First-principles data

* W2Fe3Si(10-10) (space group P63/mmc), film thickness 12.2 Å: DFT-PBEsol mean nearest-neighbour distance 2.413 Å, extent of the slab's atomic coordinates along the surface normal 11.07 Å, separation of the closest pair of atoms 2.205 Å
* PtAg3Zn4(110) (space group P4/mmm), film thickness 8.2 Å: DFT (r2SCAN) mean nearest-neighbour distance 2.652 Å, extent of the slab's atomic coordinates along the surface normal 6.598 Å, separation of the closest pair of atoms 2.541 Å